Calculated properties

| crystal | system | theory | remark | final-state energy minus the summed energies of the separate neutral passivated site and gas-phase H<sub>2</sub>S molecule [eV] |
|---|---|---|---|---|
| silicon dangling bond back-bonded to one oxygen and two germanium atoms near the interface of HfO<sub>2</sub>/SiO<sub>2</sub> on Si<sub>0.75</sub>Ge<sub>0.25</sub>(001) biaxially strained to match silicon | 0.4 Å into the Si0.75Ge0.25 from interface 4, the lower (001) face of Si0.75Ge0.25 against SiO2, total charge 0, reaction: Si-H + H2S → Si-SH + H2 | HISS | one path at one site in one model; the products have a lower arrangement; not checked against measurements | 0.22 |